## AlAuCo (space group No. 216)
GGA-PBEsol results
remark: not the ground state
density of states N(E) averaged over approximately EF ± 0.2 eV: 1.752 states/eV per atom
mean Fermi speed: 1.786 10⁵ m/s
spin polarisation near the Fermi level: -73.92 %
maximum atom-resolved spin moment: 1.409 Bohr magnetons

## RhMo2S2Se4 (space group No. 156)
MN15-L results
density of states N(E) averaged over approximately EF ± 0.2 eV: 0.273 states/eV per atom